Within HSE06, a threefold-coordinated In atom (two As neighbors, one O neighbor, one dangling bond) near the Al2O3/In-terminated InAs(001) interface (0.5 Å deep in InAs, measured from interface 2, its cation-terminated (001) bottom face adjoining Al2O3) (remark: one site in one model; one charge is only metastable; a nearby site is lower; a lower state of another sort isn't counted; this method failed its lab check on Si and SiC) is found to have an E(+1/0) − EV, with EV of InAs of 1.07 eV.

a vacant In site near the interface of HfO2 with In-terminated InAs(001) (in the InAs slab, 0.2 Å away from its lower cation-terminated (001) boundary with HfO2 (interface no. 2), bonded neighbours 2 As and 3 O) was studied in TASK (remark: one site in one model; one charge is only metastable; includes a wider rearrangement of the stack; the defect moves or rebonds away from this site; not converged with the cell's size; the same calculation in HSE06 missed its lab check), where its E(-2/-3) − EV, with EV of InAs equals 0.65 eV.